r²SCAN+rVV10 run on spinel Y2CdSe4 (Fd-3m) finished: density = 5.05 g/cm³, energy above competing phases = 3 meV/atom, cohesive energy = 4.74 eV/atom
r²SCAN+U run on La2NiO4 (Immm) finished: density = 6.55 g/cm³, energy above competing phases = 88 meV/atom; vs observed: La2NiO4 (Fmmm): density 7.02 g/cm³ (powder, 298 K, from literature cell parameters, X-ray density)
r²SCAN+rVV10 run on ThAu₂ (P6/mmm) finished: density = 15.51 g/cm³, energy above competing phases = -66 meV/atom, cohesive energy = 5.45 eV/atom, states at Fermi level = 0.51 per eV per atom
r2SCAN run on Mg₂V₂O₇ (C2/m) finished: density = 3.29 g/cm³, energy above competing phases = 14 meV/atom, cohesive energy = 5.74 eV/atom; vs observed: Mg2V2O7 (phase not stated): density 3.1 g/cm³ (298 K)